## a (111) superlattice of perovskite BaTiO3 and CaTiO3, 2 and 2 cation planes in turn, stress-free, space group R3, pseudocubic axes a ≤ b ≤ c, single domain at 0 K and fixed strain
LDA results
remark: the same calculation in r2SCAN+rVV10 missed its lab check; the cell is polar, so this may be a frozen ferroelectric's response
smallest principal static dielectric constant εs,min: 63.3
intermediate principal static relative permittivity: 84.8
maximum principal static relative permittivity: 84.8